Computed values

| Formula | Symmetry | System | Method | Remark | Electron effective mass [electron masses] |
|---|---|---|---|---|---|
| WS2 | P63/mmc | - | rVV10 | - | 0.55 |
| triclinic HfGeSi4N8 | P1 | - | LAK | - | 0.67 |
| cubic MgZn3Se4 | P-43m | - | PW91 | - | 0.11 |
| rhombohedral ZnHfO3 | R3c | - | PBE | - | 0.40 |
| Sb3GaSeS3Te2 | Cm | - | PBEsol+D3(BJ) | - | 0.26 |
| monoclinic TaReS4 | Pm | - | r²SCAN+rVV10 | - | 0.65 |
| monoclinic In3AlO6 | Cm | - | PBEsol | - | 0.23 |
| monoclinic Sc4In2GaAlN8 | Cm | - | PBEsol | doubtful | 0.44 |
| ScInTa2O8 | Cm | - | PBEsol | doubtful | 1.25 |
| orthorhombic CsLaCdN2 | Cmc2_1 | - | PBE | - | 0.27 |
| monoclinic Bi3SbTe6 | Cm | ultrathin sheet, 2L | r²SCAN+D4 | - | 0.10 |
| trigonal RbK2AgCr2O8 | P-3m1 | - | PBE | doubtful | 3.11 |